formula; symmetry; system; method; result
IrTeSe; P3m1, trigonal; recoil-free γ-ray resonance absorption by iridium-193; r²SCAN+rVV10; "electric quadrupole splitting at the iridium nucleus 0.90 mm/s; zz component of the Ir electric-field-gradient tensor in its principal axis system 5.82 ×10²¹ V/m²; ηQ(Ir) 0.00"
AuSn₂; Pnnm, orthorhombic; recoil-free γ-ray resonance absorption by gold-197; r²SCAN; "electric quadrupole splitting at the gold nucleus 1.67 mm/s; zz component of the Au electric-field-gradient tensor in its principal axis system 14.8 ×10²¹ V/m²; ηQ(Au) 0.61"
CaAuZnAl₂; I4mm, tetragonal; recoil-free γ-ray resonance absorption by gold-197; r²SCAN; "electric quadrupole splitting at the gold nucleus -0.80 mm/s; zz component of the Au electric-field-gradient tensor in its principal axis system -7.55 ×10²¹ V/m²; ηQ(Au) 0.00"
Hf₄IrGa₃; Pmm2, orthorhombic; recoil-free γ-ray resonance absorption by iridium-193; r²SCAN; "electric quadrupole splitting at the iridium nucleus -3.70 mm/s; zz component of the Ir electric-field-gradient tensor in its principal axis system -22.4 ×10²¹ V/m²; ηQ(Ir) 0.67"
La₂PdAuZn₄; Amm2, orthorhombic; recoil-free γ-ray resonance absorption by gold-197; r²SCAN; "electric quadrupole splitting at the gold nucleus 3.59 mm/s; zz component of the Au electric-field-gradient tensor in its principal axis system 33.5 ×10²¹ V/m²; ηQ(Au) 0.26"
AgAuTe₂Se₂; P2/c, monoclinic; recoil-free γ-ray resonance absorption by gold-197; r²SCAN+rVV10; "electric quadrupole splitting at the gold nucleus 2.43 mm/s; zz component of the Au electric-field-gradient tensor in its principal axis system 22.9 ×10²¹ V/m²; ηQ(Au) 0.10"
YIr₂Ga₃; Cmcm, orthorhombic; recoil-free γ-ray resonance absorption by iridium-193; r²SCAN; "electric quadrupole splitting at the iridium nucleus -2.45 mm/s; zz component of the Ir electric-field-gradient tensor in its principal axis system -14.3 ×10²¹ V/m²; ηQ(Ir) 0.83"
Ag₅AuZn₄; C2/m, monoclinic; recoil-free γ-ray resonance absorption by gold-197; r²SCAN; "electric quadrupole splitting at the gold nucleus 1.27 mm/s; zz component of the Au electric-field-gradient tensor in its principal axis system 11.6 ×10²¹ V/m²; ηQ(Au) 0.45"